Computed values

At the DFT-LDA level, Mn2AlB2 MAB phase (Cmmm) (remark: doubtful: it includes the strain energy of another functional's geometry) shows a ΔEf of -0.54 eV/atom.
At the revPBE level, ordered Sn0.5Ge0.25Si0.25S2 (Cmm2) (remark: doubtful: it includes the strain energy of another functional's geometry) shows a ΔEf of -0.04 eV/atom.